DFT results

RPBE//r2SCAN+rVV10 run on β-Si3N4(10-10) with 4.5 NH2 and 4.5 NH per nm², etch step (*N)3Si(NH2) + HF(g) + H2O(g) → (*N)2SiF(NH2) + *NH + H2O(g) (HF breaking the Si-N back bond, with H2O as the proton's relay), 1.32 nm² cell (remark: not checked against measurements) finished: overall reaction energy (isolated reactants to isolated products) = -0.17 eV, reaction energy from separated reactants to separated products at the most favorable site found = -0.45 eV